DFT results

We ran DFT-HSE06 on Rb3Ca2MgBi3 (No. 67) and found that its theoretical minimum direct band gap is 1.38 eV. We ran DFT-HSE06 on LaAcAl2O6 (No. 139) and found that its theoretical minimum direct band gap is 5.19 eV. When Hg5O3Br (P-1) is calculated with DFT-HSE06, the theoretical minimum direct band gap is 1.92 eV. We ran r2SCANh on KTi2(BO3)3 (No. 176) and found that its theoretical minimum direct band gap is 4.55 eV, its ρ is 2.87 g cm⁻³ and its E_compound − E_competing phases is 87 meV atom⁻¹.